Calculated properties

Formula & Space group & Case & Method & Remark & Common logarithm of the permeability coefficient in atoms per metre per second at 100 °C & Common logarithm of the permeability coefficient in atoms per metre per second at 400 °C & Common logarithm of the permeability coefficient in atoms per metre per second at 800 °C \\
\hline
RuAl & Pm-3m & He migration by the interstitial mechanism, under 1 bar of He, as if the solution stayed dilute and no compound formed & r2SCAN+rVV10 + harmonic transition-state theory on rescaled r2SCAN geometries and vibrations & not checked against measurements; the barrier differs much at the rougher settings that chose the path & -52.5 & -21.7 & -7.4 \\
tetragonal CuAl$_2$ & No. 140 & C$_{\mathrm{i}}$ migration, along the [001] axis of most rapid transport, exposed to CH$_4$ and H$_2$ at 1 bar each, treated as a dilute solid solution with no compound precipitation & r2SCAN + harmonic transition-state theory & not checked against measurements & -11.4 & 6.2 & 14.6 \\
hexagonal TaN & No. 187 & H$_{\mathrm{i}}$ migration, without tunneling correction, parallel to [001] (fastest direction), H$_2$ pressure of 1 bar, dilute-solution approximation, ignoring compound precipitation & r2SCAN + harmonic transition-state theory & not checked against measurements & -17.2 & -0.7 & 6.9 \\
NiAl & Pm-3m & Cl migration by the interstitial mechanism, under 1 bar of Cl2, as if the solution stayed dilute and no compound formed & RPBE + harmonic transition-state theory on rescaled r2SCAN geometries and vibrations & not checked against measurements; the small cell strains the interstitial, raising its energy; the small cell strains the saddle, raising its energy & -60.2 & -25.4 & -9.3 \\
cubic Nb & No. 229 & N$_{\mathrm{i}}$ migration, p(NH$_3$) = p(H$_2$) = 1 bar, assuming a dilute solution and no compound formation & RPBE + harmonic transition-state theory on rescaled r2SCAN geometries and vibrations & the same calculation in r2SCAN missed its lab check on diffusivities; beyond the dilute limit, so only a formal value & 27.4 & 25.8 & 25.3 \\
cubic Pt & No. 225 & F$_{\mathrm{i}}$ migration, p(F$_2$) = 1 bar, dilute-solution approximation, compound formation neglected & r2SCAN + harmonic transition-state theory & not checked against measurements; run without spin, though r2SCAN would give the crystal moments & -22.2 & -4.0 & 4.5 \\
cubic TiN & No. 225 & O$_{\mathrm{i}}$ migration, p(O$_2$) = 1 bar, dilute-solution approximation, compound formation neglected & RPBE + harmonic transition-state theory on rescaled r2SCAN geometries and vibrations & not checked against measurements & -28.6 & -7.8 & 1.8 \\
PtAl2 & Fm-3m & N migration by the interstitial mechanism, under 1 bar each of NH3 and H2, as if the solution stayed dilute and no compound formed & RPBE + harmonic transition-state theory on rescaled r2SCAN geometries and vibrations & not checked against measurements; a lower, broken-up form of the interstitial isn't counted & -9.4 & 5.5 & 12.7 \\